- free-standing (0001) film of 4 cation layers cut from layered hexagonal (P63/mmc) AlN, indices defined for lattice constants 3.3, 3.3, 4.1 Å, nothing adsorbed: r2SCAN+rVV10 (remark: not checked against measurements; the k-mesh can miss a band edge) Eea relative to the bulk conduction-band edge (mean of both sides) 0.95 eV
- Mo(110) (clean surface), reaction [C2H5O]* + HfCl4 → Cl* + [C2H5O]HfCl3 at a full inhibitor layer of ethanol (bound by EtOH → C2H5O* + ½ H2; 5.9 per nm²), at a gas pressure of 10 Pa, in a 1.54 nm² simulation cell: transition-state theory on optB88-vdW//r2SCAN+rVV10 (remark: not checked against measurements; the separated products may be too high; with estimated vibrations) log10(k_des/s⁻¹) of the gaseous product at 250 °C 12.5
- CH3 on the bare (101) surface of anatase TiO2, adsorbed as the whole molecule, 0.86 per square nanometre: r2SCAN+rVV10 (remark: a self-trapped state could be lower; the gap nearly closes, so it's sensitive to the cell and method) net QTAIM charge of the adsorbate 0.62 e, E_vac(after adsorption) − E_vac(before adsorption) -0.75 eV, absolute Hirshfeld spin moment of the adsorbate 0.00 μB
- H abstraction from NH3* forming NH2* and H* on Ir(111) functionalized with 3.1 acac per nm², 1.61 nm² cell, acac: acetylacetonate: harmonic transition-state theory on RPBE//rev-vdW-DF2 (remark: the layer rearranges into a higher form than its reference, and a lower one may exist; the layer has a lower arrangement that the search missed; the layer rearranges into a lower form than its reference; the search may have missed a lower arrangement of the layer) 200 °C forward rate constant, log10(k/s⁻¹) 0.3, 300 °C forward rate constant, log10(k/s⁻¹) 2.6, 400 °C forward rate constant, log10(k/s⁻¹) 4.2
- amorphous In-Ga-Zn oxide (In:Ga:Zn = 1:3:2), O atom (neighbours Ga at 1.88 Å (which has 5 O), Ga at 2.10 Å (5 O), In at 2.27 Å (6 O), In at 2.36 Å (4 O); 1.99 Å from the defect) at an O vacancy holding one H (charge -1; as H on metal; the missing O was bonded to 1 In, 1 Ga and 2 Zn; nearest metals Ga at 1.5 Å, Zn at 1.9 Å, Zn at 2.6 Å, In at 2.7 Å and Ga at 3.6 Å): r2SCAN ΔSCF (remark: not checked against measurements; a learned potential made the glass; it may ionize in a larger cell; metals trap two of the electrons, and in HSE06 such forms are almost never as stable as charge +1; without the cell's charged background, about 0.2 eV higher per unit of positive charge) EB(O 1s) − ⟨EB(O 1s, defect-free film)⟩ -1.13 eV
- gas-phase reaction Hf(CH3)2Cp2 → Hf(cyclo[CCHCHCHCH])(CH3)Cp + CH4: PBE0-D3(BJ) (remark: the same calculation in ωB97M-V missed its lab check on main-group barriers) Eyring activation enthalpy at 298 K (single step) 229.9 kJ/mol, activation entropy at 298 K and 1 bar (one step) -5 J/(mol K)
- beta-Si3N4 (P6_3/m, no. 176), N self-interstitial, charge 0, spin 1/2, about Cs symmetry, nucleus: N with 1 N at 1.31 Å and 2 Si at 1.68 to 1.83 Å, part of the defect and with the most spin: hybrid DFT (HSE06) ¹⁴N Fermi contact hyperfine constant 13.8 MHz, ¹⁴N dipolar HFCC A_dip (A∥ = A_iso + 2A_dip) 24.1 MHz, e²Qq/h (¹⁴N) -3.70 MHz, η 0.72, Voronoi spin population of the atom 0.459 electrons, PAW-sphere s spin population of the atom 0.010 electrons
- bond scission of adsorbed C2H5 that gives C2H4* and H* on rhodium (111): harmonic transition-state theory on rev-vdW-DF2 (remark: this method missed its lab check on barriers) 200 °C forward rate constant, log10(k/s⁻¹) 9.6, 300 °C forward rate constant, log10(k/s⁻¹) 10.1, 400 °C forward rate constant, log10(k/s⁻¹) 10.5, log10 kb (s⁻¹ per site, unit coverages) at 300 °C 6.4